r2SCAN meta-GGA run on MgPt₄Sn₇ (space group P4̄3m, cubic) finished: elastic shear modulus = 36 GPa, E-modulus = 96 GPa
r2SCAN meta-GGA run on Na₃LiGa₃Ge₃O₁₂(OH) (space group R3c, rhombohedral) finished: elastic shear modulus = 21 GPa, E-modulus = 55 GPa
r2SCAN meta-GGA run on NiIrGe2 (space group P21/c) finished: elastic shear modulus = 88 GPa, E-modulus = 227 GPa
r2SCAN meta-GGA run on kumtyubeite (Ca₅Si₂O₈F₂) finished: elastic shear modulus = 45 GPa, E-modulus = 116 GPa
r2SCAN meta-GGA run on RhZnSb (space group F4̄3m, cubic) finished: elastic shear modulus = 23 GPa, E-modulus = 66 GPa
r2SCAN meta-GGA run on Pr2NiO4 (space group I4/mmm) finished: elastic shear modulus = 83 GPa, E-modulus = 213 GPa
r2SCAN+D4 run on BiSb2As (space group R3m) finished: elastic shear modulus = 25 GPa, E-modulus = 61 GPa
r2SCAN+rVV10 run on MgGeTeO₆ (space group P4₂nm, tetragonal) finished: elastic shear modulus = 119 GPa, E-modulus = 298 GPa
r2SCAN meta-GGA run on KAu₃S₂ (space group P3̄m1, trigonal) finished: elastic shear modulus = 4 GPa, E-modulus = 11 GPa
r2SCAN+rVV10 run on Bi₃₁MoAs₁₆SeS₃₁ (space group Pm, monoclinic) finished: elastic shear modulus = 22 GPa, E-modulus = 55 GPa
r2SCAN meta-GGA run on Ca2Pd3O5 (space group P42/nmc) finished: elastic shear modulus = 56 GPa, E-modulus = 150 GPa
r2SCAN+U+rVV10 run on MnSe2O7 (space group C2/c) finished: elastic shear modulus = 16 GPa, E-modulus = 40 GPa